C6H4BrNO (space group #4) by DSH => calculated energy band gap 4.0 eV